At the DD-PBE0 on HSE06 geometries level, the point defect Alᵢ in alpha-alumina in No. 167 (charge 0, spin 1/2, about C3 symmetry, nucleus: Al with 3 O at 1.80 Å and 1 Al at 2.24 Å, part of the defect, 2.42 Å from the atom with the most spin) (remark: the state is in doubt) shows a quadrupole coupling constant CQ(²⁷Al) of -25.6 MHz and a site spin magnetisation (Voronoi-cell integration) of 0.308 electrons.
At the PBEsol on HSE06 geometries level, the V_{N}-V_{Al} associate in AlN (aluminum nitride) (charge +1, spin 1/2, about C1 symmetry, nucleus: Al with 4 N at 1.87 to 1.90 Å, 1.87 Å from the atom with the most spin) shows a quadrupole coupling constant CQ(²⁷Al) of 3.66 MHz and a site spin magnetisation (Voronoi-cell integration) of 0.000 electrons.